Within DFT (r2SCAN), AgHg$_2$BSe$_4$ (I-4, tetragonal) (biaxially strained by +1.6% in the (001) plane) (remark: doubtful: the gap is so narrow that the bands may be crossed or inverted) is found to have a calculated band gap of 0.03 eV.
HfZr$_2$Pd (P4/mmm, tetragonal) was studied in BEEF-vdW, where its volume equals 20.8 Å³ per atom.
Within MACE-MPA-0 (machine-learned potential), Pd3Ag (Pm-3m) (-2.25% biaxial strain in the (001) plane, other dimensions held) is found to have an energy relative to the unstrained cell of 14.92 meV/atom and a mean in-plane stress, positive in tension of -7.113 GPa.
Within PET-OMat-S (machine-learned potential), SrScPt$_2$Ga$_4$ (Amm2, orthorhombic) is found to have a bulk modulus of 78 GPa.